Simulation summary

crystal; symmetry; case; theory; remark; result
TiCrC; R3m; -; MS-B86bl; doubtful: it includes the strain energy of another functional's geometry; formation enthalpy -0.3 eV atom⁻¹
MgTaPt2; -; (110) slab, ~12 Å thick, outermost Mg replaced by Cd; HISS; -; calculated E_gap 0.0 eV
MoSn2; I4/mcm; germanium replacing tin (GeSn), site fraction 1/16; AM05; -; density of states within about 0.4 eV of the Fermi energy 0.501 states/eV per atom
CsTiSeS2; P-1; (110) surface, 13.7 Å film; GGA-PBEsol; -; calculated E_gap 0.4 eV
NbWS3Se; P3m1; -; DFT-LDA; doubtful: it includes the strain energy of another functional's geometry; formation enthalpy -1.0 eV atom⁻¹
(100)-oriented CdHg4STe4 surface; Imm2; 6.8 Å thick; GGA-PBEsol; -; specific surface energy 0.2 J/m2
Sr2Ir5Ge4; Fmmm; neutral Sr vacancy, 33-atom cell; HSE06 hybrid DFT; -; density of states within about 0.4 eV of the Fermi energy 0.261 states/eV per atom
CaIrO3; Cmcm; -; r2SCAN meta-GGA; -; formation enthalpy -1.9 eV atom⁻¹
Ba7Al10; R-3m; -; r2SCAN meta-GGA; -; density of states within about 0.4 eV of the Fermi energy 0.429 states/eV per atom
(001)-oriented NaCrF6 surface; Fm-3m; 8.1 Å thick; r²SCAN+rVV10; -; EA 7.6 eV
(101)-oriented MnCo5 surface; P4/mmm; 9.5 Å thick; MEAM (force field); -; specific surface energy 1.9 J/m2
(110)-oriented CoPt2 surface; I4/mmm; 9.6 Å thick; GAM; -; WF 5.0 eV